First-principles data

Task: estimate the r2SCAN meta-GGA result for Tb3NS3 (space group Pnma).
Answer: elongation of the equilibrium shape 1.8, flatness of the equilibrium shape 1.13, share of the equilibrium shape on its main form of face 30 %, mean surface energy of the equilibrium shape 0.69 J/m², formation energy of a 5 nm particle -2.173 eV per atom and sphericity of the equilibrium shape 0.86